Task: estimate the HSE06 result for a (110) slab of Co3CuAl4 (P4/mmm, No. 123) (8.0 Å film) (remark: doubtful: it includes the strain energy of another functional's geometry).
Answer: surface formation energy 2.14 J m⁻²

Task: estimate the HSE06 result for the (11-20) surface of TaAlN2 (P3m1) (6.2 Å film) (remark: doubtful: it includes the strain energy of another functional's geometry).
Answer: surface formation energy 1.14 J m⁻²

Q: What does SevenNet-0 (machine-learned potential) give for a (11-20) slab of CeGa2 (P6/mmm, No. 191) (6.3 Å film)?
A: The surface formation energy is 0.98 J m⁻².

Task: estimate the r²SCAN+SOC result for the (11-20) surface of LaPdAuAg (R3m) (11.5 Å film) (remark: doubtful: it includes the strain energy of another functional's geometry).
Answer: surface formation energy 1.05 J m⁻²